DFT results

We ran DFT-PBEsol on GaBP$_2$ (space group R3m) (+3% (0001) biaxial strain) and found that its cell volume per atom is 16 A^3/atom.
When ZnCd3Te4 (space group R3m) is calculated with SevenNet-0 (machine-learned potential), the heat of formation is -0.5 eV atom⁻¹.
We ran DFT (r2SCAN) on NaMgAu2In2 (space group P-3m1) and found that its heat of formation is -0.4 eV atom⁻¹.
We ran DFT (r2SCAN) on ZrTa$_2$Ru$_6$In$_3$ (space group Cmmm) and found that its mass density is 11.92 g/cm³, its ⟨d$_{NN}$⟩ is 2.722 angstrom, its cell length a is 4.524 angstrom, its lattice parameter b is 13.58 angstrom, its cell parameter along the c axis is 6.370 angstrom and its Ta–neighbour distance averaged over the 8 closest atoms is 2.714 angstrom.
We ran DFT-PBEsol on LaZrBi (space group P4/nmm) and found that its heat of formation is -0.6 eV atom⁻¹.
We ran DFT-PBEsol on HfThCl$_8$ (space group I$\bar{4}$m2) and found that its electron effective mass is 1.94 m_e.
We ran DFT (r2SCAN) on ordered AlAs$_{0.5}$Sb$_{0.5}$ (space group R3m) (uniaxially strained by -0.5% along [11$\bar{2}$0]) and found that its strain energy is 0.204 meV per atom and its uniaxial stress (+ tensile, − compressive) is -0.492 GPa.
We ran DFT (r2SCAN) on BaSrPb$_4$Te$_6$ (space group C2/m) (uniaxially strained by -1.2% along [010]) (remark: without LO-TO splitting) and found that its top zone-centre optical mode is 142 cm⁻¹.